Calculated properties

According to hybrid DFT (HSE06), the N_i-C_Si complex in diamond cubic Si (net spin moment: 0 μB for charge +1, 1 μB for charge 0) (remark: other motions may carry the capture; the carrier changes its orbital on the way; such barriers missed their lab check, and real ones can be far lower) has a Marcus barrier height for electron trapping at the defect with charge +1 of 0.30 eV. According to PBEsol ΔSCF on r²SCAN geometries, the H_i-La_Hf complex in HfO4Zr [Pc] (polar orthorhombic phase, Hf and Zr in alternate (001) planes, charge 0, atom: Zr with 7 O at 2.03 to 2.32 Å, 3.8 Å from the defect) (remark: such values missed their lab check, which had only other elements) has a Zr 3d BE shift vs. pristine crystal of -0.16 eV. According to r²SCAN+rVV10, the band of the O-H stretch of OH bonded to Al and Si (mixed with the O-H stretch of weakly hydrogen-bonded OH bonded to Si; one mode per cell) at the reacting site after the step O-SiMe3* + Al2Me6 → O-Al2Me5* + SiMe4 (earlier: SiMe3(NMe2) binds at O-H and loses NMe2 as HNMe2) on α-cristobalite SiO2(101) slab bearing 4.9 single silanols (≡Si-OH) per square nanometer of surface (computational cell 1.6 nm² in area) (remark: such values missed their lab check in r2SCAN+rVV10; the product may have lower forms) has an ω_harm of 3725 cm-1 and a vibrational wavenumber in the harmonic approximation with hydrogen exchanged for deuterium of 2712 cm-1. According to r²SCAN on r²SCAN+rVV10 geometries, a C atom (bonded to 3 H and Al) of intact adsorbed AlMe2(OiPr) on clean β-Si3N4(0001) slab (surface coverage 0.67 nm⁻²) (remark: the surface is metastable, as it has a lower form; at best metastable, as a reacted form is lower) has a ground-state QTAIM charge of C of -0.78 e, a QTAIM charge of C in the presence of the core hole, including the hole's charge of -1.40 e and an adsorbate Bader electron gain in the core-hole state (overstates charge transfer) of 0.14. According to r²SCAN+rVV10, interstitial Pd inside the layer in free-standing monolayer 2H-MoSe2 (remark: the same atoms are lower as another defect; not checked against measurements) has a formation energy for charge state q = 0, with μ_Pd from face-centered cubic Pd of 4.93 eV. According to r²SCAN+rVV10 with HSE06 band edges, the point defect Ag_i in As2Se3 [C2/m] (remark: a lower state may be missing; this method missed its lab check) has a maximum stable charge state of 1 e. According to hybrid DFT (HSE06), the point defect La_Hf in ferroelectric orthorhombic HfO2 (charge +1, spin 1, about C1 symmetry, nucleus: Hf with 7 O at 2.02 to 2.23 Å, 2.19 Å from the atom with the most spin) (remark: a lower, rearranged state exists; the defect's images may have set the spin's place; the electron may be partly the host's own; the isotropic part lacks core polarization) has a smallest-magnitude principal value of the ¹⁷⁷Hf hyperfine tensor of -10.9 MHz, a ¹⁷⁷Hf A-tensor eigenvalue of intermediate magnitude of -11.5 MHz and a ¹⁷⁷Hf principal hyperfine coupling constant (largest in magnitude) of -12.4 MHz. At the transition-state theory on r²SCAN+rVV10 level, the reaction Si-N + H2 → Si-H + H-N of one molecule with one Si-N bond in hydrogenated amorphous silicon carbonitride (SiCN:H) with 21% H (modelled as Si46N32C26H28) (at one 1.94 Å bond picked for a low transition state, with the attacked Si bonded to 2 N and 2 C, and the leaving N to 3 Si at angles of 103° and 144° to the bond) (remark: not checked against measurements; the glass is a bond-switching model; this glass's gap and easiest reactions may be those of defects; may be several orders of magnitude too high; no tunnelling or back reaction) shows a log10 rate coefficient (s⁻¹, molecule already at the bond, 25 °C) of -1.1 and a log₁₀ of the pseudo-first-order rate constant per bond in s⁻¹, in equilibrium with gas at 1 bar and 25 °C of -14.5.